First-principles data

CaTiO2S (P3m1)
functional: MACE-MPA-0 (machine-learned potential)
bulk elastic modulus: 109 GPa

La2NiZnS6 (R-3), +3% biaxial strain in the (0001) plane
functional: SevenNet-0 (machine-learned potential)
strain energy per atom: 11.89 meV atom⁻¹
⟨σ∥⟩ (tension positive): 3.268 GPa

costibite cobalt antimony sulfide, -1% biaxial strain parallel to (100)
functional: optB88-vdW
remark: doubtful
DOS within ~0.2 eV of EF: 0.151 states/eV per atom

trigonal Ca1 Ga1 Ge1 H1 (P3m1)
functional: r²SCAN
remark: without LO-TO splitting
highest Γ-point phonon frequency: 1262 cm^-1

orthorhombic Cr3 Mn3 Na4 O12 (F222)
functional: r²SCAN
highest spin magnetic moment among all atomic sites: 3.510 μB

orthorhombic barium stannate (Imma), input space group Pnma, No. 62
functional: r²SCAN
calculated electronic band gap: 1.67 eV
experimental value: BaSnO3 (cubic perovskite, Pm-3m): band gap = 2.99 eV (single crystal, 297 K, indirect, optical transmission)

WNbS2Te2, sheet
functional: GGA-PBEsol
ΔEf: -0.57 eV atom⁻¹

trigonal Co2 Ir1 Rh1 (P3m1)
functional: GGA-PBEsol
ΔEf: 0.06 eV atom⁻¹

trigonal Co1 Ge6 Ni1 Ru1 (P3m1), +3.6% shear, axes [1-100] and [0001]
functional: GGA-PBEsol
DOS within ~0.2 eV of EF: 0.452 states/eV per atom
strain energy per atom: 2.486 meV atom⁻¹
shear stress component: 1.361 GPa

orthorhombic Al1 B3 P3 Sb1 (Amm2)
functional: PET-MAD-S 1.6 (machine-learned potential)
ΔEf: 0.07 eV atom⁻¹

CdMgS2 (R3m), +1% biaxial strain in the (0001) plane
functional: GGA-PBE
strain energy per atom: 1.428 meV atom⁻¹
⟨σ∥⟩ (tension positive): 0.960 GPa

tetragonal ordered Ta0.5Nb0.5Ru (P4/mmm)
functional: PET-OMat-S (machine-learned potential)
softest optical mode frequency at q = 0 (negative if unstable): 106.8 cm^-1

trigonal ordered Mg0.5Zn0.5Se (P3m1)
functional: PBEsol+U
harmonic average of the effective mass of holes over crystal directions: 0.349 m_0

orthorhombic Nb1 Si8 Ti2 V1 (C222), +4.5% shear, axes [010] and [100]
functional: GGA-PBEsol
mean nearest-neighbor separation: 2.495 Å
shortest Ti–X distance (X in the first shell): 2.520 Å
longest Ti bond length in the first coordination shell: 2.781 Å

orthorhombic Br5 Cl1 Cs2 Pb2 (Fmm2)
functional: GGA-PBEsol
calculated minimum direct energy gap: 1.692 eV

monoclinic Ge1 Ir1 Ni1 Si1 (Pm)
functional: r²SCAN
DOS within ~0.2 eV of EF: 0.222 states/eV per atom

rhombohedral Na2 Nb1 O6 Ta1 (R3), under uniaxial strain of +1% in the [0001] direction
functional: PET-OMAD-S (machine-learned potential)
strain energy per atom: 0.642 meV atom⁻¹
longitudinal stress in uniaxial tension (+) or compression (−): 1.695 GPa

cubic Bi1 Ca1 Li1 (F-43m)
functional: MACE-MPA-0 (machine-learned potential)
isotropic shear modulus μ (Hill approximation): 13.64 GPa
modulus of elasticity (Hill average): 35.54 GPa
C11: 48.64 GPa
C12: 20.69 GPa
C44: 13.43 GPa
isotropic Poisson ratio (VRH): 0.303

monoclinic Cd1 Se3 Te1 Zn3 (Cm), under uniaxial strain of -1.2% in the [010] direction
functional: HSE06@PBE
calculated electronic band gap: 1.14 eV

rhombohedral Hg3 Mg5 S4 Se4 (R3m), +1.5% biaxial strain parallel to (0001)
functional: GGA-PBE
unit-cell edge length a: 4.270 Å
c-axis lattice parameter: 81.62 Å
theoretical density: 4.513 g/cm3
mean nearest-neighbor separation: 2.565 Å
shortest Mg–X distance (X in the first shell): 2.466 Å
longest Mg bond length in the first coordination shell: 2.603 Å

monoclinic Ga1 O3 Sc1 (C2/m), -2.4% biaxial strain parallel to (010)
functional: PET-OMat-S (machine-learned potential)
cell volume per atom: 11.8 Å3/atom

cubic CsSnBr3 (Pm-3m), +2% uniaxial strain along [110]
functional: HSE06@PBE
calculated minimum direct energy gap: 1.217 eV

rock-salt europium sulfide, +1.6% strain along the [111] axis, no transverse cell relaxation
functional: TPSS
average vF: 1.384 10⁵ m/s
highest spin magnetic moment among all atomic sites: 6.409 μB

In2AsSb (C222), -1% uniaxial strain along [100]
functional: LDA
DOS within ~0.2 eV of EF: 0.390 states/eV per atom
strain energy per atom: 0.487 meV atom⁻¹
longitudinal stress in uniaxial tension (+) or compression (−): -0.698 GPa

rhombohedral In1 N4 Sc1 Y2 (R3m), -3% biaxial strain parallel to (0001)
functional: GGA-PBE
me*: 0.36 m_0

cubic lithium zinc nitride (P-43m)
functional: SCAN
remark: doubtful: it includes the strain energy of another functional's geometry
energy difference ΔE with respect to the F-43m ordered configuration: 69.42 meV atom⁻¹

trigonal lanthanum aluminate (P3m1)
functional: GGA-PBE
ΔEf: -2.74 eV atom⁻¹
experimental value: LaAlO3 (perovskite, R-3c): formation enthalpy = -1801.6 kJ/mol, or -3.7345 eV/atom (298 K)

tetragonal zirconium germanate (P4/nbm)
functional: SevenNet-0 (machine-learned potential)
softest optical mode frequency at q = 0 (negative if unstable): 129.8 cm^-1

C15 HfW2 (Fd-3m)
functional: r²SCAN
DOS within ~0.2 eV of EF: 0.397 states/eV per atom

matlockite-type SrFCl (P4/nmm), -2.4% biaxial strain parallel to (001)
functional: r²SCAN
harmonic average of the effective mass of holes over crystal directions: 1.524 m_0

trigonal As2 Ge2 Te5 (P-3m1)
functional: LDA
calculated minimum direct energy gap: 0.369 eV

rhombohedral Ge1 N8 Si4 Zr1 (R3m)
functional: PET-OMAD-S (machine-learned potential)
softest optical mode frequency at q = 0 (negative if unstable): 127.1 cm^-1